crystal & symmetry & case & theory & remark & result \\
\hline
S substituting for one Si atom at a depth of 5.3 Å in Si-terminated ZrSi$_2$(021) & - & unit-cell axes c < a < b & r2SCAN+rVV10 on rescaled rev-vdW-DF2 geometries & the same calculation in rev-vdW-DF2 missed its lab check on pure metals & S-for-Si substitutional energy with μ(S) = E(H$_2$S, gas) − E(H$_2$, gas) and μ(Si) = E(solid Si) per atom -0.02 eV \\
substrate-free ZrO$_2$ film 6 cation layers thick, cut parallel to the (001) plane of the monoclinic P21/c crystal & - & dopants in the second cation layer: 2 Sc for Zr and 1 O vacancy in a bare 2×1 cell of 54 Å² & r2SCAN+rVV10 & not checked against measurements; includes a move of the O vacancy to the surface & Sc substitution energy, bixbyite-structure Sc$_2$O$_3$ consumed and monoclinic ZrO$_2$ produced 0.361 eV per Sc; change in the vacuum level difference across the slab relative to the undoped slab (surface closer to the dopants minus surface farther away) -1.35 eV \\
GaN (gallium nitride) & - & complex formed by a P-for-N substitution and an As-for-N substitution, charge +1, spin 1/2, about C1 symmetry, nucleus: N with 4 Ga at 1.92 to 1.97 Å, 3.32 Å from the atom with the most spin & hybrid DFT (HSE06) & - & ¹⁴N HFC principal value A$_{ii}$ (lowest in magnitude) 7.33 MHz; ¹⁴N principal hyperfine coupling constant (middle by magnitude) 7.36 MHz; principal ¹⁴N hyperfine coupling constant of largest magnitude 17.2 MHz; core-polarization contribution to the ¹⁴N isotropic hyperfine coupling constant -3.24 MHz \\
W$_2$C (ditungsten carbide) & P-31m & Y-for-W substitution, element-rich limits at μ$_i$ = μ$_i$(pure element) or where a vacancy formation energy reaches zero, other compounds neglected & RPBE on r2SCAN geometries & not checked against measurements & solution energy of Y under W-rich conditions, relative to bulk Y 0.21 eV; solution energy of Y under C-rich conditions, relative to bulk Y 0.16 eV \\
HfZrO$_4$ (HZO) & Pc & complex formed by a Si-for-Hf substitution and a Si-for-Hf substitution, polar orthorhombic phase, Hf and Zr in alternate (001) planes, charge +1, spin 1/2, about C1 symmetry, nucleus: Si with 4 O at 1.64 to 1.67 Å, part of the defect, 2.88 Å from the atom with the most spin & r2SCAN on HSE06 geometries & a lower, rearranged state exists; the isotropic part lacks core polarization & Fermi-contact hyperfine coupling a for silicon-29 3.12 MHz; ²⁹Si anisotropic HFCC A$_{aniso}$ (A∥ = A$_{iso}$ + 2A_aniso) -0.35 MHz \\
SiO$_2$/4H-SiC(11-20) & - & Si vacancy (charge +1; spin moment 1 μB; 2.2 Å into the 4H-SiC from the interface; nearest its centre are C at 0.5 Å, C at 1.6 Å and C at 1.7 Å) in a stack & PBEsol on HSE06 geometries & atoms' shifts narrowly missed their lab check; one small model of the interface; includes a wider rearrangement of the stack; atoms move off their sites & initial-state C 1s XPS shift produced by the defect at a single atomic site 0.5 Å from its center 2.87 eV; initial-state C 1s XPS shift produced by the defect at a single atomic site 1.6 Å from its center 1.08 eV; initial-state C 1s XPS shift produced by the defect at a single atomic site 1.7 Å from its center 1.21 eV; initial-state C 1s XPS shift produced by the defect at a single atomic site 1.8 Å from its center 1.15 eV; initial-state O 1s XPS shift produced by the defect at a single atomic site 2.3 Å from its center 2.25 eV; initial-state Si 2p XPS shift produced by the defect at a single atomic site 2.8 Å from its center 0.72 eV \\
pristine palladium (111) substrate & - & surface Pd atom (bonded to H and 9 Pd, and to Si of the adsorbate; 0.1 Å above the adsorbate-free surface's top heavy atom; one of 4 alike) beside reacted Si2H6 (split into 2 × SiH (on Pd) and 4 × H (on Pd)), adsorbed at a surface density of 0.95 × 10¹⁴ per cm² & PBEsol ΔSCF on r2SCAN+rVV10 geometries & its lab check passed, but had no case like this; other products may be lower & Pd 3d5/2 BE (vs. E$_F$, one-point calibration to experiment) 335.97 eV; ΔE$_B$(Pd 3d5/2) relative to the substrate line 0.89 eV \\
HfO$_2$/nitrided SiO$_2$ bilayer on a (001)-oriented silicon substrate & - & Hf atom (bonded to 5 O at 2.09 to 2.49 Å and 2 N at 2.18 to 2.19 Å; 0.1 Å into the amorphous SiO2 from the SiO2/HfO2 interface nearest the channel's upper face) in a stack & HSE06 ΔSCF & atoms' shifts narrowly missed their lab check; one small model of the interface; a final state kept from drawing electrons into an empty level; the frozen core made Hf's shifts 21% too large in test molecules; includes this model's interface dipole & hafnium 4f binding energy minus its average over the interior of the amorphous HfO$_2$ layer 0.37 eV \\